First-principles data

Task: estimate the r2SCAN with HSE06 band edges result for interstitial H in Mg2TiO4 [P4122] (in the growth that favours it most).
Answer: formation energy for E$_F$ in the middle of the band gap 0.57 eV

Task: estimate the r2SCAN with HSE06 band edges result for a Nb vacancy in monoclinic Ca$_4$Nb$_2$O$_9$ [P2$_1$/c] (4e position (0.33, 0.51, 0.16), grown under conditions most conducive to this defect).
Answer: formation energy for E$_F$ in the middle of the band gap 4.28 eV